* orthorhombic K₂CuVTe₄ in Fddd: r2SCAN+rVV10 bulk modulus 20 GPa
* tetragonal Li₂SrRuSi in P4/nmm: r2SCAN bulk modulus 35 GPa
* UN in R-3m: r2SCAN+rVV10 bulk modulus 197 GPa [expt.: UN (Fm-3m): bulk modulus 203 GPa]
* triclinic BiMg₃Al₅Te₉ in P1: r2SCAN+rVV10 bulk modulus 31 GPa
* hexagonal Ag₃In in P6₃/mmc: r2SCAN bulk modulus 92 GPa
* orthorhombic Ti₂Fe₃Si in Immm: r2SCAN+rVV10 bulk modulus 238 GPa
* LaTiTaO6 in P312: r2SCAN bulk modulus 150 GPa
* rhombohedral NaGe₃₀MoTe₈Se₂₄ in R3m: r2SCAN+rVV10 bulk modulus 36 GPa
* tetragonal Ni₁₅O₁₆ in I4/mmm: r2SCAN+U bulk modulus 199 GPa
* tetragonal SrAl₂Te₄ in I422: r2SCAN bulk modulus 27 GPa
* rhombohedral LiLuO₂ in R3̄m: r2SCAN bulk modulus 99 GPa
* tetragonal Nb₅Ge₃: PBEsol bulk modulus 197 GPa